With HSE06, we obtain for TiSn3O8 (R-3) (remark: doubtful: it includes the strain energy of another functional's geometry) a mixing energy relative to SnO2 and TiO2 in the Pa-3 structure of 5.207 meV atom⁻¹.
Calculations on monoclinic TiSnO4 (#14) with HSE06 (remark: doubtful: it includes the strain energy of another functional's geometry) yield a mixing energy relative to SnO2 and TiO2 in the Pa-3 structure of 6.322 meV atom⁻¹.